With DFT (PBEsol), we obtain for the (010) surface plane of orthorhombic Sc5AlN6 (Cmmm) (film thickness 19.8 Å) an electron affinity of 3.36 eV.

With r2SCAN meta-GGA, we obtain for a silicon-on-sulfur substitution in zinc blende CdS (1 in every 16 substituted) a lattice constant a of 5.904 Å, a mean distance from the doped site to its 4 nearest neighbours of 2.596 Å and a change in volume per atom of 0.857 %.

With HSE06 hybrid DFT, we obtain for hexagonal ordered Ba0.5Ca0.5As (P-6m2) a bulk modulus of 42 GPa.

With HISS, we obtain for an erbium-on-hafnium substitution in trigonal HfB2 (P-3m1) (1 in every 18 substituted) a density of states within about 0.4 eV of the Fermi level of 0.099 states/eV per atom, a spin polarisation near the Fermi level of -43.15 %, a net spin moment of the cell of 2.54 μB and a largest spin moment on one atom of 2.678 μB.

With r2SCAN meta-GGA, we obtain for Fr2LiYAt6 (Fm-3m) a lattice constant a of 12.40 Å.

Calculations on neutral aluminum on the arsenic site (site 1 of 7) in monoclinic InAl7As7Sb (Cm) (supercell of 48 atoms) with HSE06 hybrid DFT (remark: doubtful: the moment doesn't fit the electron count, so bands are partly filled on this k-mesh) yield a theoretical widest gap near the Fermi level of 0.653 eV, a theoretical gap between filled and empty levels of 0.000 eV, a net spin moment of the cell of 1 μB and a largest spin moment on one atom of 0.155 μB.

With r2SCAN+D3(BJ)-ATM, we obtain for the (101) surface plane of tetragonal AgBiOSe (P4/nmm) (film thickness 11.0 Å) a theoretical smallest direct gap of 0.558 eV.

Calculations on the (100) surface plane of tetragonal Y2Pt2Bi (P4/mbm) (film thickness 3.9 Å) with AM05 yield a density of states within about 0.2 eV of the Fermi level of 0.264 states/eV per atom.

Calculations on a neutral Cu-on-Sb antisite (site 3 of 3) in Sr2AgCu3Sb4 (P-4m2) (40-atom cell, from the pure elements) with DFT (PBEsol) yield a formation energy of 1.86 eV.

With r2SCAN meta-GGA, we obtain for orthorhombic Ba3SrRh2H10 (Pmm2) a volume of 15.6 Å³/atom.

Calculations on the (11-20) surface plane of rhombohedral Ba2SrZn2Ga2 (R-3m) (film thickness 6.7 Å) with r2SCAN meta-GGA yield a density of states within about 0.2 eV of the Fermi level of 0.752 states/eV per atom.

With r2SCAN meta-GGA, we obtain for a rhenium-on-manganese substitution in Cu3Au-type Mn3Ge (1 in every 24 substituted) a density of states within about 0.4 eV of the Fermi level of 0.761 states/eV per atom, a spin polarisation near the Fermi level of -31.86 %, a net spin moment of the cell of 74.09 μB and a largest spin moment on one atom of 3.444 μB.

With MACE-MPA-0 (machine-learned potential), we obtain for monoclinic Cu2Al2SeTe3 (Cm) a shear modulus (Hill average) of 20.96 GPa, a Young's modulus (Hill average) of 54.98 GPa, a highest zone-centre vibration of the computed cell of 340.7 cm⁻¹, a Poisson's ratio (Hill average) of 0.311, a longitudinal speed of sound in a polycrystal of 3.920 km/s and a transverse speed of sound in a polycrystal of 2.051 km/s.

With r2SCAN meta-GGA, we obtain for the (311) surface plane of cubic MgPt3 (Pm-3m) (film thickness 10.6 Å) a theoretical band gap of 0.00 eV.

Calculations on the (010) surface of Hf2N2O (P21/m) (5.1 Å film) with DFT-LDA yield an ionization energy of 4.25 eV.

Calculations on rhombohedral ordered Zr0.4Ti0.6C (R-3m) with HSE06 hybrid DFT yield a density of states within about 0.4 eV of the Fermi level of 0.107 states/eV per atom.

Calculations on a tin-on-germanium substitution in tetragonal Ti2Ge (I4/mmm) (1 in every 10 substituted) with r2SCAN meta-GGA yield a substitution energy of 1.13 eV.

Calculations on a neutral Ba interstitial in Ba2FeTaO6 (P4/mmm) (30-atom cell) with PBEsol+DMFT (remark: not the ground state) yield a largest lasting moment of a d shell in the paramagnet of 4.732 μB and a largest instantaneous moment of a d shell of 4.758 μB.

Calculations on tetragonal Co8FeRu5Ni2 (I-42m) with DFT (PBEsol) yield a volume of 11.2 Å³/atom.

With r2SCAN meta-GGA, we obtain for Ni substituting for Fe in ZrFeZn4 (F-43m) (1 in 4) a lattice constant a of 7.003 Å, a mean distance from the doped site to its 16 nearest neighbours of 2.941 Å and a change in volume per atom of 0.944 %.

With r2SCAN meta-GGA, we obtain for Zn substituting for In in AgInSe2 (R-3m) (1 in 7) a density of states within about 0.4 eV of the Fermi level of 0.357 states/eV per atom.

With r2SCAN meta-GGA, we obtain for a neutral antimony interstitial in trigonal BaIrSbO6 (P312) (27-site supercell, all Δμ = 0 relative to the elemental phases) (remark: doubtful) a formation energy of -1.89 eV.

Calculations on a neutral Se vacancy in a sheet of WMoS3Se (36-atom cell) with optB86b-vdW (remark: doubtful) yield an electron affinity of 4.83 eV.

Calculations on Ag substituting for Au in Nb6RuAu (Pm-3) (1 in 4) with DFT (PBEsol) yield a density of states within about 0.4 eV of the Fermi level of 0.816 states/eV per atom.